Compound, Case, Functional, Remark, Result
β-Si3N4(10-10) with NH2 and NH coverages of 4.5 and 4.5 nm⁻², "band of the Hf-N stretch of N bonded to two C and Hf (mixed with the rock of CH3 bonded to N; 2 modes per cell) at the reacting site after the step N-H* + Hf(NMe2)4 → N-Hf(NMe2)3* + HNMe2, simulation cell of 1.3 nm²", r2SCAN+rVV10, "such values missed their lab check in r2SCAN+rVV10; the product may have lower forms; less sure, as it couples to atoms that were held", intensity-weighted average harmonic wavenumber 525 cm^-1; harmonic frequency of the deuterated isotopologue (D replacing H) 461 cm^-1
OH-terminated monoclinic ZrO2(001) (7.5 bridging OH nm⁻²), "band of the O-H stretch of OH bonded to two Zr (4 modes per cell), simulation cell of 1.1 nm²", r2SCAN+rVV10, such values missed their lab check in r2SCAN+rVV10, intensity-weighted average harmonic wavenumber 3812 cm^-1; anharmonicity-corrected wavenumber (Morse model) 3626 cm^-1; harmonic frequency of the deuterated isotopologue (D replacing H) 2774 cm^-1